First-principles data

We ran dielectric-dependent r²SCAN hybrid on r²SCAN geometries on substitutional In on the Ga site at the P core of the Lomer edge dislocation in cubic gallium phosphide (GaP) (No. 216) (Burgers vector 1/2⟨110⟩, line along ⟨110⟩, glide plane (001), core structure: 5/7 ring, one defect per 15.4 Å of line) (remark: the same calculation in r2SCAN missed its lab check in Si; the crystal between the cell's cores is strongly sheared) and found that its binding energy to the dislocation in charge state 0 (positive = attractive) is 0.66 eV.
We ran r2SCAN on Ir on Si's site at the Lomer edge dislocation in Si (Fd-3m) (Burgers vector 1/2⟨110⟩, line along ⟨110⟩, glide plane (001), core structure: 5/7 ring, one defect per 15.4 Å of line) (remark: this method missed its lab check; may be much too strong, as the cell's other dislocations add to the shear; the crystal between the cell's cores is strongly sheared) and found that its E_b to the dislocation (E_b > 0 attractive), E_F at midgap, q_core = -1, q_bulk = +1 is 0.72 eV, its binding energy to the dislocation in charge state +1 (positive = attractive) is 0.29 eV, its binding energy to the dislocation in charge state 0 (positive = attractive) is 0.60 eV and its binding energy to the dislocation in charge state -1 (positive = attractive) is 1.15 eV.
When Li interstitial at a perfect basal screw dislocation in hexagonal aluminum nitride (AlN) (No. 186) (Burgers vector 1/3⟨11-20⟩, line along ⟨11-20⟩, core structure: shuffle set, in the middle of a six-membered ring, one defect per 12.4 Å of line) is calculated with r2SCAN (remark: this method missed its lab check in Si), the binding energy to the dislocation (positive = attractive) at a Fermi level 0.28 eV above the VBM is 0.24 eV and the binding energy to the dislocation (positive = attractive) at a Fermi level 4.6 eV above the VBM is 3.28 eV.
When Li interstitial at the Ga-core 90° Shockley partial dislocation in cubic gallium arsenide (GaAs) (No. 216) (Burgers vector 1/6⟨112⟩, line along ⟨110⟩, glide plane (111), core structure: glide set, with the double-period reconstruction, one defect per 16.0 Å of line) is calculated with r2SCAN (remark: this method missed its lab check in Si; includes the potential of a charged line, which depends on the cell), the binding energy to the dislocation in charge state +1 (positive = attractive) is 0.59 eV.
When substitutional Fe on the Al site at the Al-core 90° Shockley partial in cubic aluminum arsenide (AlAs) (No. 216) (Burgers vector 1/6⟨112⟩, line along ⟨110⟩, glide plane (111), core structure: glide set, with the double-period reconstruction, one defect per 16.1 Å of line) is calculated with r2SCAN (remark: this method missed its lab check in Si), the binding energy to the dislocation in charge state 0 (positive = attractive) is 0.57 eV.
When substitutional Li on the Zn site at the Zn-core 30° Shockley partial in cubic zinc sulfide (ZnS) (No. 216) (Burgers vector 1/6⟨112⟩, line along ⟨110⟩, glide plane (111), core structure: glide set, unreconstructed, one defect per 15.2 Å of line) is calculated with dielectric-dependent r²SCAN hybrid on r²SCAN geometries (remark: the same calculation in r2SCAN missed its lab check in Si; includes the potential of a charged line, which depends on the cell), the binding energy to the dislocation in charge state -1 (positive = attractive) is 0.94 eV.
We ran r2SCAN on substitutional Cr on the Si site at the C core of the Lomer edge dislocation in cubic silicon carbide (SiC) (No. 216) (Burgers vector 1/2⟨110⟩, line along ⟨110⟩, glide plane (001), core structure: 5/7 ring, one defect per 12.3 Å of line) (remark: this method missed its lab check in Si; the crystal between the cell's cores is strongly sheared) and found that its binding energy to the dislocation in charge state 0 (positive = attractive) is 0.69 eV.
When substitutional C on the P site at the P-core 30° Shockley partial in cubic indium phosphide (InP) (No. 216) (Burgers vector 1/6⟨112⟩, line along ⟨110⟩, glide plane (111), core structure: glide set, with its core atoms paired along the line, one defect per 16.7 Å of line) is calculated with dielectric-dependent r²SCAN hybrid on r²SCAN geometries (remark: the same calculation in r2SCAN missed its lab check in Si; includes the potential of a charged line, which depends on the cell), the binding energy to the dislocation in charge state -1 (positive = attractive) is 0.40 eV.
We ran r²SCAN on PBEsol geometries on interstitial helium atom at the 1/2⟨111⟩ edge dislocation in cubic tantalum (Ta) (No. 229) (Burgers vector 1/2⟨111⟩, line along ⟨112⟩, glide plane (110), one defect per 8.0 Å of line) (remark: this method missed its lab check) and found that its segregation energy to the dislocation, sign chosen so that positive means attraction is 0.62 eV.
We ran HSE06 on r²SCAN geometries on Fe on Ga's site at the Sb core of the 30° Shockley partial in GaSb (F-43m) (Burgers vector 1/6⟨112⟩, line along ⟨110⟩, glide plane (111), core structure: glide set, with its core atoms paired along the line, one defect per 17.3 Å of line) (remark: the same calculation in r2SCAN missed its lab check in Si; includes the potential of a charged line, which depends on the cell; an electronic state is unsure) and found that its binding energy to the dislocation in charge state -1 (positive = attractive) is 0.45 eV.
When interstitial niobium atom at the 1/2⟨111⟩ edge dislocation in cubic niobium (Nb) (No. 229) (Burgers vector 1/2⟨111⟩, line along ⟨112⟩, glide plane (110), one defect per 8.0 Å of line) is calculated with r²SCAN on PBEsol geometries (remark: this method missed its lab check in other metals; may not be converged with the cell's size), the segregation energy to the dislocation, sign chosen so that positive means attraction is 3.13 eV.
When Ge interstitial at the perfect screw dislocation in cubic germanium (Ge) (No. 227) (Burgers vector 1/2⟨110⟩, line along ⟨110⟩, core structure: glide set, reconstructed with a double period, one defect per 16.1 Å of line) is calculated with r2SCAN (remark: this method missed its lab check in Si; the clean dislocation would itself be charged; the clean core has a lower form), the binding energy to the dislocation in charge state 0 (positive = attractive) is 2.56 eV.
When interstitial C at the 60° dislocation with Burgers vector b = 1/2⟨110⟩ in cubic gold (Au) (No. 225) (Burgers vector 1/2⟨110⟩, line along ⟨110⟩, glide plane (111), one defect per 8.7 Å of line) is calculated with r²SCAN on PBEsol geometries (remark: this method missed its lab check in other metals), the segregation energy to the dislocation, sign chosen so that positive means attraction is 0.42 eV.
We ran dielectric-dependent r²SCAN hybrid on r²SCAN geometries on S on Te's site at the Te core of the 30° Shockley partial in CdTe (F-43m) (Burgers vector 1/6⟨112⟩, line along ⟨110⟩, glide plane (111), lowest core structure found, one defect per 18.5 Å of line) (remark: the same calculation in r2SCAN missed its lab check in Si) and found that its binding energy to the dislocation in charge state 0 (positive = attractive) is 0.16 eV.
We ran r2SCAN on Cd substituting for B at the As core of a 90° Shockley partial in cubic boron arsenide (BAs) (No. 216) (Burgers vector 1/6⟨112⟩, line along ⟨110⟩, glide plane (111), core structure: glide set, with the double-period reconstruction, one defect per 13.5 Å of line) (remark: this method missed its lab check in Si; includes the potential of a charged line, which depends on the cell) and found that its binding energy to the dislocation (positive = attractive) at a Fermi level 0.11 eV above the VBM is 2.39 eV and its binding energy to the dislocation (positive = attractive) at a Fermi level 0.54 eV above the VBM is 2.44 eV.
We ran HSE06 on r²SCAN geometries on the Se vacancy at the Se core of the 30° Shockley partial in ZnSe (F-43m) (Burgers vector 1/6⟨112⟩, line along ⟨110⟩, glide plane (111), lowest core structure found, one defect per 16.0 Å of line) (remark: the same calculation in r2SCAN missed its lab check in Si) and found that its binding energy to the dislocation in charge state 0 (positive = attractive) is 1.36 eV.
When Au on Co's site at the basal ⟨a⟩ edge dislocation in Co (P63/mmc) (Burgers vector 1/3⟨11-20⟩, line along ⟨1-100⟩, glide plane (0001), one defect per 8.7 Å of line) is calculated with r²SCAN on RPBE geometries (remark: this method missed its lab check in other metals; this method wrongly puts fcc cobalt below hcp), the segregation energy to the dislocation, sign chosen so that positive means attraction is 0.26 eV.
We ran RPBE on PBEsol geometries on W-site Au at an edge dislocation with b ∥ ⟨100⟩ in cubic tungsten (W) (No. 229) (Burgers vector ⟨100⟩, line along ⟨011⟩, glide plane (011), one defect per 8.9 Å of line) (remark: the same calculation in r2SCAN missed its lab check) and found that its segregation energy to the dislocation, sign chosen so that positive means attraction is 1.91 eV.